Relaxed structures from a DFT study of the gas-phase insertion MoI4 + SiH2 → Mo(SiH2I)I3

They can include metastable forms and fragments. Learned potentials proposed many of the starting structures.

A free molecule (2 H, 4 I, 1 Mo and 1 Si atoms, triplet), relaxed in ωB97X-D3(BJ):
8
pbc="F F F"
Mo 0.388 0.915 -0.396
I 1.227 0.496 -2.785
I 1.605 2.19 1.469
I -1.81 2.174 -0.707
Si -0.669 -1.074 0.485
H -1.351 -2.061 -0.38
H -1.154 -1.163 1.88
I 1.764 -1.477 0.434

The reactants' complex (2 H, 4 I, 1 Mo and 1 Si atoms, triplet), relaxed in ωB97X-D3(BJ):
8
pbc="F F F"
Mo 0.391 0.71 -0.174
I -1.407 2.491 -0.414
I 0.545 -0.51 2.143
I 2.48 2.167 0.237
I 0.974 -0.436 -2.367
Si -1.421 -1.595 0.773
H -0.402 -2.464 0.06
H -1.162 -0.363 -0.257
